Calculated properties

Q: What does DFT-r2SCAN give for V<sub>La</sub> (q = 0) in LaFe<sub>4</sub>P<sub>12</sub> (space group Im-3) (in the lanthanum-rich limit)?
A: The formation energy E<sub>f</sub> is 5.52 eV.

Task: estimate the DFT-HSE06 result for the Ge<sub>Si</sub>–P<sub>Si</sub> complex in 4H-SiC.
Answer: E<sub>b</sub> (energy cost of separating the pair) for Ge<sub>Si</sub> (q = 0) + P<sub>Si</sub> (q = +1) ⇌ (Ge<sub>Si</sub>–P<sub>Si</sub>) (q = +1) 0.03 eV

Task: estimate the DFT-HSE06 result for the (01-18) face of calcite-type AlBO<sub>3</sub> (O-terminated, with AlBO beneath, from the bulk band edges).
Answer: ionization potential 8.86 eV

Task: estimate the DFT-r2SCAN result for the (103) surface of Ba2PdO2F2 (space group I4/mmm) (ending in half a plane of O over F).
Answer: direction-averaged surface stress (tensile positive) 0.8 N/m

Q: What does r²SCAN with HSE06 band edges give for H<sub>i</sub> in BaAgScS<sub>3</sub> (space group Pnma) (under the most favorable growth conditions for the defect)?
A: The midgap formation energy is 1.40 eV.

Q: What does r²SCAN+rVV10 give for the (011) surface of KU2Se6 (space group Immm) (ending in half a plane of K over Se)?
A: The surface formation energy is 0.50 J/m².

Q: What does r²SCAN+rVV10 with HSE06 band edges give for Cs vacancy in Cs2O2 (space group Immm) (remark: further charges may be stable)?
A: The (-/0) charge transition level above the VBM is 1.28 eV and the (-/0) charge transition level below the CBM is 1.94 eV.

Task: estimate the r²SCAN+rVV10 result for Ge<sub>3</sub>Te<sub>2</sub>Se (space group P3m1).
Answer: heat of formation -0.08 eV/atom

Q: What does r²SCAN with HSE06 band edges give for Li<sub>Mg</sub> in hexagonal RbMgF<sub>3</sub> (crystallographic site 4f, x/a = 1/3, y/b = 2/3, z/c = 0.65) (remark: further charges may be stable)?
A: The (-/0) charge transition level above the VBM is 3.13 eV and the (-/0) charge transition level below the CBM is 6.17 eV.

Task: estimate the DFT-r2SCAN result for the (001) face of Y<sub>2</sub>MnZnC (space group P4/mmm) (MnZn-terminated, with Y<sub>2</sub>C beneath).
Answer: vacuum work function 3.91 eV

Q: What does r²SCAN+rVV10 with HSE06 band edges give for V<sub>S</sub> in β-GaS (space group P6<sub>3</sub>/mmc)?
A: The number of unpaired electrons in the 0 charge state is 0.00, the number of unpaired electrons in the -1 charge state is 1 and the number of unpaired electrons in the -2 charge state is 0.00.

Q: What does DFT-r2SCAN give for the (101) surface of VRhZn (space group P4/nmm) (ending in half a plane of Rh over VZn)?
A: The surface formation energy is 2.37 J/m².

Task: estimate the DFT-r2SCAN result for V<sub>O</sub> (q = 0) in La<sub>2</sub>O<sub>2</sub>Te (space group I4/mmm) (in the oxygen-rich limit).
Answer: formation energy E<sub>f</sub> 6.80 eV

Q: What does DFT-r2SCAN give for the (100) surface of BaSr2AlO4F (space group I4/mcm) (ending in Sr over 2 O)?
A: The direction-averaged surface stress (tensile positive) is 0.4 N/m.

Q: What does r²SCAN+rVV10 with HSE06 band edges give for Eu<sub>Ca</sub> in B1 CaSe (under the most favorable growth conditions for the defect)?
A: The formation energy in the +1 charge state with the Fermi level at the valence band maximum is -0.80 eV and the formation energy in the 0 charge state with the Fermi level at the valence band maximum is 0.08 eV.

Task: estimate the DFT-HSE06 result for N<sub>O</sub> in CaV<sub>2</sub>O<sub>6</sub> (space group C2/m) (4i site at (0.25, 0, 0.4)) (remark: further charges may be stable).
Answer: (-/0) charge transition level above the VBM 2.36 eV and (-/0) charge transition level below the CBM 2.14 eV